- CdSn3Se4 (space group P4/mmm): GGA-PBEsol electronic density of states near the Fermi level (within about 0.2 eV) 0.122 states/eV per atom, arithmetic mean of the Voigt and Reuss shear moduli 27.54 GPa, modulus of elasticity (Hill average) 71.26 GPa, elastic tensor component C11 91.53 GPa, elastic tensor component C12 56.95 GPa, elastic tensor component C13 20.73 GPa
- HfAgGa (space group P-6m2), in the unit cell of HfAgSi: PBEsol+SOC electronic density of states near the Fermi level (within about 0.2 eV) 0.498 states/eV per atom, mean carrier speed at the Fermi energy 5.018 10⁵ m/s